Computed values

compound & symmetry & case & method & density of electronic states g(E) within roughly 0.4 eV on either side of the Fermi level [states/eV per atom] \\
\hline
ordered HgS$_{0.2}$Te$_{0.8}$ & R3m & - & DFT-PBE & 0.078 \\
Si$_2$CGe & R3m & P-for-Si substitution (next to 1 Ge and 3 Si), substituted fraction x = 1/14 & DFT (LDA) & 0.163 \\
Pb$_3$GeSn$_2$ & P3m1 & - & DFT-PBEsol & 0.231 \\
IrCu2Al3 & C2/m & - & DFT (LDA) & 0.249 \\